Computed values

low-density amorphous structure of InGaZnO4 at 5.53 grams per cubic centimetre, Zn atom (bonded to 4 O; 3.73 Å from the defect) at an O vacancy (charge +2; the missing O was bonded to 2 Ga and 3 Zn; nearest metals Zn at 2.1 Å, Ga at 2.2 Å, Zn at 2.4 Å, Zn at 2.4 Å and Ga at 2.8 Å) by DFT-r2SCAN (remark: not checked against measurements; a learned potential made the glass; includes a lasting rearrangement of the glass; without the cell's charged background, about 0.2 eV higher per unit of positive charge; with the core hole its sign may differ) => initial-state Zn 1s binding-energy shift (relative to its element's mean in the defect-free film) -0.21 eV, initial-state Zn 1s binding-energy shift (relative to the same atom without the defect) 0.10 eV